DFT results

Q: What does MACE-MPA-0 (machine-learned potential) give for SrTi2HfO6 (P4/mmm, #123) (remark: without LO-TO splitting)?
A: The highest-frequency Γ mode without LO–TO splitting is 775 cm-1.

Task: estimate the PET-MAD-S 1.6 (machine-learned potential) result for Sr3Li4Si2 (C2/m) (remark: doubtful: it relaxed to a cell whose proportions differ from the given one's by over 8%; without LO-TO splitting).
Answer: highest-frequency Γ mode without LO–TO splitting 367 cm-1

Task: estimate the PET-MAD-S 1.6 (machine-learned potential) result for Au6InSb (Pmm2, #25) (remark: doubtful: it relaxed to a cell whose proportions differ from the given one's by over 8%; without LO-TO splitting).
Answer: highest-frequency Γ mode without LO–TO splitting 132 cm-1

Task: estimate the HSE06+D3(BJ) result for C2H3AuClN (P21/m, #11) (at a pressure of 1.5 GPa) (remark: without LO-TO splitting).
Answer: highest-frequency Γ mode without LO–TO splitting 3158 cm-1

Q: What does MACE-MPA-0 (machine-learned potential) give for CsTlCd2Sb2 (P-3m1, #164) (remark: without LO-TO splitting)?
A: The highest-frequency Γ mode without LO–TO splitting is 103 cm-1.

Q: What does MACE-MPA-0+D3(BJ) (machine-learned potential) give for C7H4NiO2S7 (C2/c, #15) (at a pressure of 1 GPa) (remark: without LO-TO splitting)?
A: The highest-frequency Γ mode without LO–TO splitting is 3128 cm-1.

Q: What does PET-OMAD-S+D3(BJ) (machine-learned potential) give for C16H6N4O4 (P21, #4) (at a pressure of 3 GPa) (remark: without LO-TO splitting)?
A: The highest-frequency Γ mode without LO–TO splitting is 3215 cm-1.

Q: What does MACE-MPA-0 (machine-learned potential) give for Pt3Cu7 (Amm2, #38) (remark: without LO-TO splitting)?
A: The highest-frequency Γ mode without LO–TO splitting is 223 cm-1.